Q: What does r²SCAN+rVV10 give for zinc selenide (111)A [F$\bar{4}$3m]/RuAl$_2$(001) [Fddd]?
A: The work of separation (WoS) is 1.39 J m-2, the shortest interfacial contact distance is 2.31 Å and the potential step due to the interface dipole is 1.29 eV.

Task: estimate the r²SCAN+rVV10 with HSE06 band edges result for Pnma YF3(010) on P4/nmm PbBrF(001).
Answer: valence band offset ΔE$_v$ (positive if lower in PbBrF) -3.39 eV and conduction band offset ΔE$_c$ (positive if lower in PbBrF) 3.67 eV

Task: estimate the r²SCAN+rVV10 with HSE06 band edges result for tin(101) [I4$_1$/amd]/dysprosium oxide (110) [Ia$\bar{3}$] (remark: this method failed a lab check: a barrier's change between two metals on one substrate; 4f levels left out).
Answer: E$_c$ − E$_F$ at the interface 1.68 eV and E$_F$ − E$_v$ at the interface 3.81 eV

Q: What does r²SCAN+rVV10 give for Cmc21 Si2N2O(110) on P-3m1 Tm2O2S(01-11)?
A: The work of separation (WoS) is 1.66 J m-2, the shortest interfacial contact distance is 1.64 Å and the potential step due to the interface dipole is 1.66 eV.

Task: estimate the r²SCAN+rVV10 result for P42/nmc Nb4O5(100) on F-43m ZnS(110).
Answer: shortest interfacial contact distance 1.90 Å and potential step due to the interface dipole -0.495 eV

Q: What does r²SCAN+rVV10 with HSE06 band edges give for Cu$_2$MgSiS$_4$(010) [Pmn2$_1$] on a CdZnTe$_2$(100) [P$\bar{4}$m2] [zincblende (110)] substrate?
A: The valence band offset ΔE$_v$ (positive if lower in CdZnTe$_2$) is -0.681 eV and the conduction band offset ΔE$_c$ (positive if lower in CdZnTe$_2$) is 0.897 eV.

Q: What does r²SCAN+rVV10 give for Pnma Ba3GeO(010) on Fm-3m NaCl(100)?
A: The work of separation (WoS) is 0.369 J m-2, the shortest interfacial contact distance is 2.30 Å and the potential step due to the interface dipole is -0.151 eV.

Q: What does r²SCAN+rVV10 give for iridium(100) [Fm$\bar{3}$m]/magnesium germanium nitride (010) [Pna2$_1$]?
A: The shortest interfacial contact distance is 2.06 Å and the potential step due to the interface dipole is 1.53 eV.